At the GGA-PBEsol level, the band of the C-C stretch of CH3 bonded to C (mixed with the rock of CH3 bonded to C; the higher in wavenumber of 2 such; one mode per cell) at the reacting site after the step O-AlMe(OiPr)* + H2O → O-Al(OH)(OiPr)* + CH4 (earlier: AlMe2(OiPr) monomer binds at O-H and loses Me as CH4) on amorphous InGaZnO₄ surface with 6.9 OH groups per nm² (simulation cell of 1.2 nm²) (remark: such values missed their lab check in r2SCAN+rVV10; one small patch, and a learned potential made the glass; the product may have lower forms) shows a harmonic wavenumber of 1135 cm-1.
According to HSE06 on r²SCAN geometries, a Ga atom (bonded to 4 O at 1.81 to 1.91 Å) in In-Ga-O in the amorphous phase (In:Ga at. ratio 1:5) (defect-free, melt-quenched sample 4) (remark: such values missed their lab check; a learned potential made the glass) has a quadrupole coupling C_Q of ⁷¹Ga of -22.9 MHz.